Simulation summary

Li3Y2NpTe6 (space group C2/m, no. 12) was studied in r²SCAN+rVV10, where its sizes of spin moments (with spin-orbit coupling, Np) equals 3.69 μB and its net spin moment (with spin-orbit coupling) equals 3.88 μB per formula unit.
Ba4CuIr2O9 (space group P1, no. 1) was studied in r2SCAN, where its sizes of spin moments (with spin-orbit coupling, Cu) equals 0.59 μB.
Within r2SCAN, LiCuNpS3 (space group Cmcm) is found to have a sizes of spin moments (with spin-orbit coupling, Np) of 2.82 μB.
CmCoH6 (space group R-3m, no. 166) was studied in r2SCAN, where its sizes of spin moments (with spin-orbit coupling, Cm) equals 6.29 μB and its net spin moment (with spin-orbit coupling) equals 6.83 μB per formula unit.
Ta4V2C3As3 (space group C2/c, no. 15) was studied in r2SCAN, where its sizes of spin moments (with spin-orbit coupling, V) equals 0.62 μB.
Fe2NiPt (space group I-4m2, no. 119) was studied in r2SCAN, where its sizes of spin moments (with spin-orbit coupling, Fe) equals 3.16 μB, its sizes of spin moments (with spin-orbit coupling, Ni) equals 0.84 μB, its sizes of spin moments (with spin-orbit coupling, Pt) equals 0.44 μB and its net spin moment (with spin-orbit coupling) equals 7.29 μB per formula unit.
Within r²SCAN+U, CsNpF6 (space group R-3, no. 148) is found to have a sizes of spin moments (with spin-orbit coupling, Np) of 1.66 μB and a net spin moment (with spin-orbit coupling) of 1.88 μB per formula unit.
TiW3Fe8 (space group P3m1, no. 156) was studied in r2SCAN, where its sizes of spin moments (with spin-orbit coupling, Ti) equals 0.41 μB and its net spin moment (with spin-orbit coupling) equals 19.49 μB per formula unit.